First-principles data

OFR2 gives the Sr(La) defect in Ba2LaTaO6 (#148) (1/4 substitution) (remark: doubtful: it includes the strain energy of another functional's geometry) an energy of substitution of 3.8 eV.
r2SCAN+rVV10 predicts that Hf substituting for Zr in ZrAu2Al (Fm-3m) (1 in 8) has an energy of substitution of 0.2 eV.
OFR2 predicts that Cr substituting for V (site 4 of 4) in V15Ru (Pm-3m) (1 in 30) (remark: doubtful: it includes the strain energy of another functional's geometry) has an energy of substitution of 0.0 eV.
HSE06 hybrid DFT predicts that the Al(Ga) defect in Y2GaTe (#15) (1/10 substitution) has an energy of substitution of 0.4 eV.
r2SCAN+D3(BJ) gives the Ag(Cd) defect (site 3 of 5) in Cd5ZnS5Te (#156) (1/20 substitution) an energy of substitution of 1.8 eV.
PET-OMat-S (machine-learned potential) predicts that the Co(Zr) defect in cubic ZrC (1/16 substitution) has an energy of substitution of 5.4 eV.
r2SCAN meta-GGA gives the Ir(Pd) defect in PdF4 (#109) (1/8 substitution) (remark: doubtful: two programs disagree under PBEsol) an energy of substitution of -1.3 eV.
r2SCAN meta-GGA gives Ca substituting for Sr (12-fold site) in Sr9In3O2 (P-3m1) (1 in 18) an energy of substitution of -0.1 eV.
DFT-LDA predicts that Ga substituting for Cu in Cu3Sn (P63/mmc) (1 in 18) (remark: doubtful: it includes the strain energy of another functional's geometry) has an energy of substitution of 0.4 eV.
SevenNet-0 (machine-learned potential) gives Zn substituting for Cu in HfCuAl5 (P4/mmm) (1 in 4) an energy of substitution of 1.0 eV.
r2SCAN+rVV10 gives Mn substituting for Ni (next to 3 Ni, 6 Ru and 5 Si) in RuNiSi (P3m1) (1 in 12) (remark: doubtful: it includes the strain energy of another functional's geometry) an energy of substitution of 0.1 eV.
DFT (PBEsol) predicts that Na substituting for Si in Nb3Si2 (P4/mbm) (1 in 12) has an energy of substitution of 4.7 eV.
BEEF-vdW predicts that the Cu(Ir) defect in Cu3Au-type TiIr3 (1/24 substitution) (remark: doubtful: it includes the strain energy of another functional's geometry) has an energy of substitution of 0.8 eV.
DFT (PBEsol) gives the Ge(P) defect in Ag2CuPSe4 (#82) (1/5 substitution) an energy of substitution of -0.5 eV.
MACE-MPA-0 (machine-learned potential) gives the In(Sr) defect in tetragonal perovskite SrHfO3 (1/8 substitution) an energy of substitution of 4.8 eV.
r2SCAN meta-GGA predicts that the Te(Sn) defect in rutile SnO2 (1/8 substitution) (remark: doubtful) has an energy of substitution of 3.6 eV.
HSE06 hybrid DFT predicts that Ta substituting for Al (6-fold site) in δ-Pd2Al3 (P-3m1) (1 in 27) (remark: doubtful: it includes the strain energy of another functional's geometry) has an energy of substitution of 2.7 eV.
r2SCAN meta-GGA gives the Ti(Hf) defect in HfZrSn (#157) (1/9 substitution) an energy of substitution of 0.0 eV.
MACE-MPA-0 (machine-learned potential) predicts that the Hf(Bi) defect in BiBO3 (#14) (1/8 substitution) has an energy of substitution of -5.9 eV.
optB88-vdW predicts that the Ga(Zn) defect (site 1 of 3) in Cu6Zn3Sn3S8Se4 (#8) (1/6 substitution) (remark: doubtful: it includes the strain energy of another functional's geometry) has an energy of substitution of 0.4 eV.
r2SCAN meta-GGA predicts that the Sb(Mo) defect in MoAl5 (#15) (1/6 substitution) has an energy of substitution of 4.7 eV.
r2SCAN+SOC predicts that the Sc(Zr) defect (site 1 of 3) in Zr5P2Se4 (#12) (1/15 substitution) (remark: doubtful: it includes the strain energy of another functional's geometry) has an energy of substitution of -0.7 eV.
DFT (PBEsol) gives Ni substituting for Al in PdAl (P213) (1 in 16) an energy of substitution of 2.1 eV.
HSE06 hybrid DFT gives the Na(Sr) defect (next to 8 Ag and 4 Zn) in Sr2Ag3Zn (#69) (1/12 substitution) an energy of substitution of 1.0 eV.